Computed values

compound	symmetry	theory	calculated min. direct gap [eV]
monoclinic Cs₃Ba(PO₄)₂	#12	hybrid DFT (HSE06)	0.46
triclinic C₈H₁₀CuN₄O₆	#2	r²SCAN+rVV10	1.73